Calculations on the Pt2Te (10-11) surface (space group P6_3/mmc) with r²SCAN yield a γ_surf of 0.8 J/m^2. With r²SCAN, we obtain for the (111) surface of SrB6 (space group Pm-3m) a γ_surf of 2.1 J/m^2.